Simulation summary

When the gas-phase formation of MoO$_{2}$(SiH$_{3}$)F and SiH$_{3}$F from MoO$_{2}$F$_{2}$ and Si$_{2}$H$_{6}$ by silylation is calculated with ωB97X-D3(BJ) (remark: a species has a lower, rearranged form), the distance between the newly bonded Mo and Si atoms in the first product is 2.55 Å, the Mayer bond order between the newly bonded Mo and Si atoms in the first product is 0.94 and the Hirshfeld atomic charge of molybdenum in product 1 is 0.88 e. When a Hf atom (bonded to 6 O at 2.05 to 2.10 Å; 2.2 Å from the defect's centre; 4.1 Å into the orthorhombic Hf0.5Zr0.5O2 from the interface) at an O vacancy (charge +2; 5.7 Å into the orthorhombic Hf0.5Zr0.5O2 from the interface) in a stack of o-Hf$_{0.5}$Zr$_{0.5}$O$_{2}$(100) on a-SiO$_{2}$ is calculated with r2SCAN ΔSCF on HSE06 geometries (remark: atoms' shifts narrowly missed their lab check; one small model of the interface; the alloy is an ordered stand-in; atoms move off their sites; the defect has rebonded away from its first site; the frozen core made Hf's shifts 21% too large in test molecules), the ΔE$_{B}$(Hf 4f) relative to the same atom in the defect-free system is 0.42 eV. When (0001)-oriented wurtzite GaN between short-circuited (110)-oriented RhAl electrodes (monodomain ferroelectric 8 cation layers thick, CsCl-type RhAl constrained to its in-plane lattice, abrupt interfaces) is calculated with RPBE on r2SCAN+rVV10 geometries (remark: not checked against measurements; the electrode is strained by up to 7.4%), the electric field in the film perpendicular to the interfaces (positive in the polarisation direction) is 3.8 MV/cm. When splitting of chemisorbed SiH$_{3}$Cl into adsorbed SiH$_{3}$ and a chlorine adatom on Si-terminated CoSi$_{2}$(111) is calculated with r2SCAN+rVV10//rev-vdW-DF2 (remark: the same calculation in rev-vdW-DF2 missed its lab check), the forward activation barrier from the adsorbed reactant is 0.80 eV and the TS energy vs. gas-phase reactant is 0.50 eV.